Simulation summary

crystal & symmetry & case & theory & remark & result \\
\hline
loss of one Br atom from adsorbed Hf(NH$_3$)Br to the Hf/N-terminated HfN(100) surface, leaving Hf(NH$_3$)* and Br* & - & - & harmonic transition-state theory on RPBE//rev-vdW-DF2 & a lower minimum than the products' lies just after the saddle & log10 k$_b$ (s⁻¹ per site, unit coverages) at 300 °C 11.4 \\
O vacancy near the interface of monoclinic-phase ZrO$_2$(001) on an amorphous SiO$_2$ layer & - & 3.5 Å into the monoclinic ZrO2 from interface 2, at a site bonded to 3 Zr & HISS & one site in one model; shallow levels aren't counted; the defect moves or rebonds away from this site; a nearby site is lower; a lower state of another sort isn't counted & stable charge state (E$_F$ at VBM of monoclinic ZrO$_2$) 2 e; stable charge state at E$_F$ = E$_{CBM}$ of monoclinic ZrO$_2$ 0.00 e \\
a-InZnO (In:Zn = 1:5) & - & metal with the most spin at an O vacancy holding one H (charge 0; with one electron trapped on metals) & HSE06 on r²SCAN geometries & not checked against measurements; a learned potential made the glass; this method's Ga and In couplings were 30 to 70% too small in two measured radicals; the isotropic part lacks core polarization; such forms are almost never the stable ones; most sites may ionize in a larger cell; some sites aren't minima in HSE06; some sites have a separate and much higher structure than the next lower charge's & ¹¹⁵In isotropic hyperfine interaction, mean over 6 In sites 3426 MHz; A$_{iso}$(¹¹⁵In) (min. of 6 sites where that metal is In) 1189 MHz; ¹¹⁵In contact hyperfine constant (max over sites where that atom is In, N = 6) 6745 MHz; site-to-site 1σ variation in the isotropic hyperfine coupling of ¹¹⁵In over the 6 sites where that is In 1965 MHz \\
H-Ge(111) surface with each top Ge atom singly terminated & - & etch step (*Ge)3GeBr + HBr(g) → (*Ge)2GeBr2 + *GeH (HBr breaking the Ge-Ge back bond), 1.25 nm² cell & transition-state theory on RPBE//r²SCAN+rVV10 & r2SCAN+rVV10 missed its lab check on barriers & base-10 logarithm of the reaction rate in s⁻¹ per unoccupied site, starting from the gaseous reactant at 1 Torr and 25 °C -34.5; base-10 logarithm of the reaction rate in s⁻¹ per unoccupied site, starting from the gaseous reactant at 1 Torr and 250 °C -18.4; base-10 logarithm of the reaction rate in s⁻¹ per unoccupied site, starting from the gaseous reactant at 1 Torr and 600 °C -9.8 \\
an O dangling bond (backed by two Al) near the interface of amorphous Al2O3 on monolayer MoS2 & - & 1.6 Å into the amorphous Al2O3 from interface 1, total charge 0, reaction: O-H + H′2 → O-H′ + HH′ & r²SCAN+rVV10 + harmonic transition-state theory & one path at one site in one model; an end point may not be fully relaxed; more than one step, with one saddle converged; only H's modes are counted; no tunnelling; not checked against measurements & reverse H/D kinetic isotope effect at 125 °C 3.6; reverse H/D kinetic isotope effect at 400 °C 2.4 \\
non-crystalline GeO$_2$ & - & reaction Ge-O + HCl → Ge-Cl + H-O of one molecule with one Ge-O bond, at one 1.74 Å bond picked as typical, with the attacked Ge bonded to 4 O, and the leaving O to 2 Ge at an angle of 127° to the bond & rev-vdW-DF2 on r²SCAN+rVV10 geometries & the same calculation in r2SCAN+rVV10 missed its lab check on reaction energies; a learned potential made the glass; the attacked bond doesn't fully break & Δ$_r$E relative to the infinitely separated molecule and glass, negative if exoergic 0.33 eV \\
Sc/F co-doped SrZrO$_3$ perovskite (1 Sc replacing Zr and 1 F replacing O per 8 f.u.) & - & lowest arrangement found, stress-free, space group P1 & HSE06 on r²SCAN+rVV10 geometries & not checked against measurements & theoretical electronic band gap 5.3 eV \\
cubic OsSi & Pm-3m & freestanding (100) thin film (t = 1.03 nm), 7 atomic layers, both faces Si-terminated, 300 K, current along [010] & PBEsol on rescaled r²SCAN geometries & not checked against measurements; functionals differ widely on its moments & Sharvin conductance per unit width with E$_F$ shifted by -0.2 eV 10.9 G₀/nm; Sharvin conductance per unit width with E$_F$ shifted by -0.1 eV 11.6 G₀/nm; Sharvin conductance per unit width with E$_F$ shifted by +0.1 eV 12.6 G₀/nm; Sharvin conductance per unit width with E$_F$ shifted by +0.2 eV 11.0 G₀/nm \\
Hf diffusion along the Σ7 (21-30)[0001] symmetric tilt grain boundary in hcp Ru & - & - & PBEsol & the same calculation in r2SCAN missed its lab check & Q along [4-510] (formation + migration) 5.23 eV \\
Si self-diffusion in bulk diamond-cubic Si & - & charge 0 & DD-PBE0 & not checked against measurements; not relaxed in its magnetic state & activation energy for diffusion (including any defect formation energy) 4.12 eV \\
monoclinic (P21/c) HfO2 with La on 6.25% of the cation sites and compensating vacancies on 1.56% of the O sites, with the dopants filling adjacent cation planes in turn, normal to the polar phase's b axis & - & stress-free, Hf30La2O63 cell & HSE06 on r²SCAN+rVV10 geometries & not checked against measurements & theoretical electronic band gap (counting any defect levels) 5.1 eV \\
oxygen vacancy with 2 incorporated fluorine atoms near the interface of amorphous La$_2$O$_3$ on amorphous HfO$_2$ & - & 0.5 Å into the amorphous HfO2 from interface 1 & HSE06 & one site in one model; a metastable level; the glass itself may hold the carrier; includes a wider rearrangement of the stack; its depth differs with its charge; this method missed its lab check & E$_t$ − E$_v$ (+1/0), a-La$_2$O$_3$ 0.37 eV \\
monoclinic HfO$_2$ & P2$_1$/c & complex formed by the H interstitial and a Ta substitutional on Hf (H$_\text{i}$–Ta$_\text{Hf}$), net spin 1 μB at charge -1 and 2 μB at charge -2, in a metastable form at charge -1 & HISS & the pair isn't bound at some charges; such values missed their lab check & vertical optical transition energy for electron ionization at q = -2 1.58 eV \\
amorphous phase of In-Ga-Zn-O with 1:1:2 cation stoichiometry & - & In atom (with a share of the trapped electrons; neighbours O at 2.15, 2.25, 2.26, 2.26 and 2.47 Å; nearest metal Zn at 2.60 Å; 4.14 Å from the defect) at interstitial H (charge -1; as a hydroxyl; nearest metals Zn at 2.5 Å, Zn at 2.5 Å, Zn at 2.7 Å, Ga at 2.8 Å and In at 3.1 Å) & LAK ΔSCF on r²SCAN geometries & not checked against measurements; a learned potential made the glass; it may ionize in a larger cell; metals trap two of the electrons, and in HSE06 such forms are almost never as stable as charge +1; includes a lasting rearrangement of the glass; without the cell's charged background, about 0.2 eV higher per unit of positive charge & ΔBE(In 3d) relative to the In mean in the defect-free film -0.96 eV \\
amorphous InGaZnO$_4$ (a-InGaZnO$_4$) & - & O atom (bonded to 1 In, 1 Ga and 2 Zn; 2.96 Å from the defect) at an O vacancy (charge +2; the missing O was bonded to 1 In, 1 Ga and 2 Zn; nearest metals Zn at 1.9 Å, Ga at 2.0 Å, Zn at 2.4 Å, In at 2.5 Å and Ga at 3.2 Å) & HSE06 on r²SCAN geometries & such values missed their lab check; a learned potential made the glass & ¹⁷O quadrupole coupling constant (C_Q) 2.82 MHz \\
bare Co(0001) surface & - & Ge atom (in GeH3; bonded to 3 H, and to 3 Co of the surface) of the adsorbed product of the step GeH4 → GeH3* + H*, coverage 1.19 per nm² & r²SCAN ΔSCF on r²SCAN+rVV10 geometries & its lab check passed, but had no case like this; a 3p hole stands in for the 3d one; the product may have lower forms & Ge 3d5/2 BE (vs. E$_F$, one-point calibration to experiment) 29.13 eV \\